Within mBEEF, hexagonal SnInSb in P63mc, No. 186 (remark: doubtful) is found to have a density of states within about 0.2 eV of the Fermi level of 0.407 states/eV per atom.

Within HISS+SOC, ZnCuSi in F-43m is found to have a density of states within about 0.2 eV of the Fermi level of 0.247 states/eV per atom and a mean Fermi velocity of 12.71 10⁵ m/s.

Within PBEsol, AlTe in Fm-3m (+0.75% uniaxial strain along [001]) is found to have a density of states within about 0.2 eV of the Fermi level of 0.439 states/eV per atom, a mean Fermi velocity of 9.952 10⁵ m/s, an energy relative to the unstrained cell of 0.347 meV/atom and a uniaxial stress, positive in tension of 0.712 GPa.

hexagonal Co2Ru3Mo in P-6m2, No. 187 was studied in PBEsol, where its density of states within about 0.2 eV of the Fermi level equals 1.081 states/eV per atom, its spin polarisation near the Fermi level equals -0.38 %, its shear modulus (Hill average) equals 142.1 GPa, its Young's modulus (Hill average) equals 366.3 GPa, its elastic constant C11 equals 479.0 GPa and its elastic constant C12 equals 203.6 GPa.

rhombohedral ordered Mg0.4Hg0.6S in R-3m, No. 166 was studied in r2SCAN, where its density of states within about 0.2 eV of the Fermi level equals 0.262 states/eV per atom.

orthorhombic Au2Pd3V in Cmmm, No. 65 was studied in PBEsol+SOC (remark: not the ground state), where its density of states within about 0.2 eV of the Fermi level equals 0.969 states/eV per atom, its largest spin moment on one atom equals 1.445 μB and its largest orbital moment on one atom, in size equals 0.043 μB.

tetragonal TlRh2CaSi in I4mm, No. 107 (at 5 GPa) was studied in r2SCAN+SOC, where its density of states within about 0.2 eV of the Fermi level equals 0.387 states/eV per atom.

Within HISS, TaW3 in Immm (+1% biaxial strain in the (001) plane) is found to have a density of states within about 0.2 eV of the Fermi level of 0.280 states/eV per atom, a mean Fermi velocity of 8.295 10⁵ m/s, an energy relative to the unstrained cell of 5.217 meV/atom and a mean in-plane stress, positive in tension of 4.947 GPa.

tetragonal FeCrSe2 in P-4m2, No. 115 was studied in r2SCAN+rVV10 (remark: not the ground state), where its density of states within about 0.2 eV of the Fermi level equals 0.723 states/eV per atom, its mean Fermi velocity equals 2.722 10⁵ m/s, its spin polarisation near the Fermi level equals 5.00 % and its largest spin moment on one atom equals 1.896 μB.

tetragonal Mg4LaGe3 in P4/mmm, No. 123 (on the lattice of SrMg4Ge3) was studied in vdW-DF-C09, where its density of states within about 0.2 eV of the Fermi level equals 0.340 states/eV per atom.

Within WC, Hf2Se in P63/mmc is found to have a density of states within about 0.2 eV of the Fermi level of 0.395 states/eV per atom.

tetragonal Pd3W in I4/mmm, No. 139 was studied in SCAN, where its density of states within about 0.2 eV of the Fermi level equals 0.587 states/eV per atom and its mean Fermi velocity equals 4.357 10⁵ m/s.